When TaHf7Si8 (Pmmm) is calculated with WC, the near-Fermi-level density of states (DOS, window half-width ≈ 0.4 eV) is 0.507 states/eV per atom.